HSE06 on r2SCAN geometries gives an O atom (bonded to 2 In and 2 Zn; 3.48 Å from the defect) at interstitial H (charge +1; as a hydroxyl; nearest metals Zn at 2.5 Å, In at 2.6 Å, In at 2.7 Å, In at 3.1 Å and Zn at 3.1 Å) in amorphous In-Zn-O with In:Zn = 2:1 (remark: such values missed their lab check; a learned potential made the glass; includes a lasting rearrangement of the glass) a nuclear quadrupole coupling constant C_Q of ¹⁷O of 2.65 MHz.
DFT (r2SCAN) predicts that an O atom (bonded to 2 Ga and 1 Zn; 3.07 Å from the defect) at interstitial H (charge +1; as a hydroxyl; nearest metals Ga at 2.5 Å, Ga at 2.6 Å, Ga at 2.7 Å, Zn at 2.9 Å and Ga at 2.9 Å) in amorphous Ga-Zn-O with Ga:Zn = 2:1 (remark: such values missed their lab check; a learned potential made the glass; includes a lasting rearrangement of the glass) has a nuclear quadrupole coupling constant C_Q of ¹⁷O of 5.03 MHz and a quadrupolar asymmetry of 0.35.
HSE06 on r2SCAN geometries gives an O atom (bonded to 1 Ga and 2 Zn; 3.02 Å from the defect) at interstitial H (charge +1; as a hydroxyl; nearest metals Zn at 2.2 Å, Ga at 2.3 Å, Zn at 2.4 Å, Zn at 2.6 Å and Ga at 2.6 Å) in amorphous Ga-Zn-O with Ga:Zn = 1:1 (remark: such values missed their lab check; a learned potential made the glass) a nuclear quadrupole coupling constant C_Q of ¹⁷O of 5.18 MHz.
HSE06 on r2SCAN geometries predicts that an O atom (bonded to 3 Ga; 2.70 Å from the defect) at an O vacancy with one H 3.0 Å away (charge -1; as H on metal; the missing O was bonded to 3 Ga; the metals nearest to the vacant site are Ga at 1.4 Å, Ga at 1.7 Å, Ga at 2.2 Å, Ga at 3.5 Å and Ga at 3.5 Å) in amorphous In-Ga oxide (In:Ga = 1:5) (remark: such values missed their lab check; a learned potential made the glass; metals trap two of the electrons, and in HSE06 such forms are almost never as stable as charge +1; includes a lasting rearrangement of the glass) has a nuclear quadrupole coupling constant C_Q of ¹⁷O of 5.90 MHz.